Simulation summary

With r2SCAN+rVV10, we obtain for Pd3Sn(100) deposited on AlSb(100) a shortest distance across the interface of 2.40 Å and an interfacial dipole shift of -0.384 eV.
With r2SCAN with hybrid band edges, we obtain for amorphous Y0.6Si0.4O1.7 on 4H-SiC (remark: a learned potential made the glass; this method failed a lab check: barrier for electrons) a ΔEc (insulator minus the semiconductor) of 1.33 eV.
With r2SCAN+rVV10, we obtain for Co2Si(100) deposited on cubic C(100) (remark: this method failed a lab check: work of separation) a work of separation of 4.68 J m-2.
With DFT-PBEsol, we obtain for D011 nickel trialuminide a ΔHf of -0.42 eV atom⁻¹. Measurements on NiAl3 (Pnma) find a formation enthalpy of -0.3905 eV/atom (ε).
With r2SCAN+rVV10, we obtain for BiOBr(001) deposited on HgI2(001) a work of separation of 0.166 J m-2, a shortest distance across the interface of 3.71 Å and an interfacial dipole shift of 0.153 eV.
With HSE06 + SOC, we obtain for the In0.3125Ga0.6875As0.8125Sb0.1875/Al0.5625Ga0.4375As0.375Sb0.625 heterojunction on a (001) InP substrate a barrier height for electrons going from the first layer to the second layer of 0.941 eV, a barrier height for holes going from the first layer to the second layer of -0.0848 eV, a theoretical band gap Eg of the first layer of 0.513 eV and a theoretical band gap Eg of the second layer of 1.37 eV.
With r2SCAN+rVV10, we obtain for Ca3VN3(010) deposited on RuGa2(010) a work of separation of 1.38 J m-2, a shortest distance across the interface of 2.04 Å and an interfacial dipole shift of -2.92 eV.
With DFT-r2SCAN, we obtain for tetragonal Nb8AuIn in P4mm a mass density of 9.58 g cm⁻³, an energy relative to the most stable decomposition products of 32 meV/atom, a cohesive energy of 5.79 eV atom⁻¹ and a D(EF) of 0.77 per eV per atom.
With r2SCAN+rVV10, we obtain for Im-3m Ta(110) on C2/m TaAs2(20-1), fit 2 a work of separation of 4.22 J m-2, a shortest distance across the interface of 2.52 Å and a work function difference (film minus the substrate) of -0.201 eV.
With r2SCAN+rVV10, we obtain for CeO2(110) deposited on GaP(110) a work of separation of 1.47 J m-2, a shortest distance across the interface of 1.91 Å and an interfacial dipole shift of -2.20 eV.
Calculations on the ZnCN2(110)/WS2(0001) interface with r2SCAN+rVV10 with HSE06 band edges yield a barrier height for holes going from the film to the substrate of -1.81 eV and a barrier height for electrons going from the substrate to the film of 1.61 eV.
Calculations on Fm-3m Au(100) on I4/mmm PbF4(001) with r2SCAN+rVV10 (remark: this method failed a lab check: work of separation) yield a work of separation of 1.06 J m-2.